{"formula": "lithium hexafluoroniobate (LiNbF6)", "sg": "C2/m, no. 12", "xc": "r²SCAN", "static permittivity": 6.2}
{"formula": "ordered Ti1.5Hf0.5In", "sg": "P4/mmm, no. 123", "xc": "PET-MAD-S 1.6 (machine-learned potential)", "lowest optical phonon at the zone centre (negative if imaginary) [cm⁻¹]": 63.53}
{"formula": "Pb2SrTl2Se4", "sg": "C2/m, no. 12", "xc": "r²SCAN", "density [g/cm³]": 6.901, "mean distance to the nearest neighbour [Å]": 2.921, "lattice constant a [Å]": 17.64, "lattice constant b [Å]": 4.241, "lattice constant c [Å]": 8.610, "β of the conventional cell [°]": 113.6}
{"formula": "Mg2SnSiP4", "sg": "I-4", "xc": "rVV10", "mean electron mass [m_e]": 0.49}
{"formula": "AgYSSe", "sg": "Cmm2, no. 35", "case": "uniaxial strain ε = +0.75% along [010]", "xc": "PBEsol", "remark": "without LO-TO splitting", "top optical phonon [cm-1]": 301}
{"formula": "MgLaCu2P2", "sg": "P-3m1", "xc": "HSEsol", "volume [Å³/atom]": 17.1}
{"formula": "RuRh2", "sg": "Immm, no. 71", "xc": "HSE06", "remark": "doubtful: it includes the strain energy of another functional's geometry", "energy of formation [eV/atom]": 0.01}
{"formula": "Mo4TiNb", "sg": "P3m1, no. 156", "xc": "PBEsol", "resistivity times mean free path, ρλ (along c) [10⁻¹⁶ Ω m²]": 9.442, "Poisson's ratio (Hill average)": 0.342, "longitudinal speed of sound in a polycrystal [km/s]": 6.076, "transverse speed of sound in a polycrystal [km/s]": 2.979, "elastic Debye temperature [K]": 398.7}
{"formula": "ordered W0.5Mo0.5Pt", "sg": "Pmmm, no. 47", "xc": "HISS", "volume [Å³/atom]": 14.9}
{"formula": "YAl2", "sg": "P6/mmm", "xc": "BLYP", "volume [Å³/atom]": 22.2}
{"formula": "magnesium metaphosphate (MgP2O6)", "sg": "C2/m, no. 12", "xc": "HISS+SOC", "mean electron mass [m_e]": 0.48}
{"formula": "AgSrO2", "sg": "P4/mmm, no. 123", "xc": "r²SCAN", "energy of formation [eV/atom]": -1.67}